According to r2SCAN, a neutral copper interstitial in In2CuAu8 (space group Immm) (vs. pure elements, 33 atoms/cell) has a defect formation energy of 0.3 eV. According to LDA, Co2FeGe2 (space group Pmma) (remark: doubtful: it includes the strain energy of another functional's geometry) has a formation energy from the elements of -0.3 eV atom⁻¹. At the PET-OMat-S (machine-learned potential) level, Au2ThK2Te4(100) surface (space group C2/m) (8.1 Å thin film) (remark: doubtful: the cell's symmetry or starting geometry may have kept it from a lower structure) shows a surface energy of 0.2 J m⁻². At the optB88-vdW level, a neutral germanium-on-palladium antisite (site 2 of 3) in Pd4Sr2Ge3Si (space group P-4m2) (vs. pure elements, 30 atoms/cell) (remark: doubtful: it includes the strain energy of another functional's geometry) shows a defect formation energy of 0.8 eV. At the r2SCAN level, NiCoCaGe2(100) surface (space group I-4m2) (4.0 Å thin film) shows an average nearest-neighbor distance of 2.432 angstrom, a z_max − z_min of the slab's atomic positions of 2.933 angstrom and a minimum atomic pair distance r_min of 2.322 angstrom. According to r2SCAN+SOC, ReLaK2N4(100) surface (space group I-4) (15.2 Å thin film) has a computed minimum direct band gap of 2.298 eV. At the SevenNet-0 (machine-learned potential) level, a neutral tellurium interstitial in InKTe2 (space group I4/mcm) (vs. pure elements, 32 atoms/cell) (remark: doubtful) shows a defect formation energy of 0.8 eV. According to PBEsol, Ga2In2SrBa3O10 (space group P1) has a mixing energy relative to Ba2InGaO5 and Sr2InGaO5 in the Ima2 structure of 2.773 meV/atom. At the r2SCAN level, mercury replacing silver in stannite CdAg2GeSe4 (1-in-8 replacement) shows a substitution energy E_sub of 0.6 eV. According to SG4, PtMgBaGe2(100) surface (space group I-4m2) (4.4 Å thin film) (remark: doubtful) has a density of states within about 0.2 eV of the Fermi energy of 0.509 states/eV per atom. At the GLLB-SC level, Sr4As2ClBr (space group P2/m) shows a hole conductivity effective mass (directional harmonic mean) of 0.844 m₀. At the TM level, GaRhRuTa(100) surface (space group I-4m2) (8.2 Å thin film) shows a WF of 4.6 eV.